{"formula": "rhombohedral PdPt₂Bi₂", "sg": "No. 166", "case": "ε_biax = +2% in the (0001) plane", "xc": "GGA-PBEsol", "density of states within about 0.2 eV of the Fermi level [states/eV per atom]": 0.457, "energy relative to the unstrained cell [meV/atom]": 8.260, "mean in-plane stress, positive in tension [GPa]": 3.016}